Calculated properties

zinc telluride (ZnTe) in F-43m, (111) surface plane, 21.2 Å slab, relaxed (1×1) cell, cleaved between planes 2.65 Å apart, Zn- and Te-terminated faces, topmost Te atom of the Te-terminated face
functional: r2SCAN
remark: may depend on the slab's thickness
atomic displacement along the outward surface normal from the bulk-truncated position: 0.11 Å
displacement parallel to the surface from the ideal bulk site: 0.02 Å
Bader charge: -0.47 e
d_min(Te-Zn): 2.65 Å